DFT results

Formula	Case	Theory	Remark	Shortest bond from adsorbate Zr to surface Ti [Å]	Shortest bond from adsorbate H to surface Ti [Å]	Shortest bond from adsorbate N to surface Ti [Å]	Largest-magnitude change in Zr-N bond length on adsorption (signed) [Å]	Largest-magnitude change in C-N bond length on adsorption (signed) [Å]	Largest-magnitude change in C-H bond length on adsorption (signed) [Å]
Zr(NMe2)4 (TDMAZ) adsorbed on the pristine Ti(0001) surface	non-dissociative adsorption, θ = 0.84 nm⁻²	r2SCAN+rVV10	may include a change of the slab's magnetic state; the slab's magnetism is unchecked; the slab's magnetism is probably much exaggerated; at best metastable, as a reacted form is lower in r2SCAN+rVV10	2.86	2.20	2.12	0.228	0.032	0.031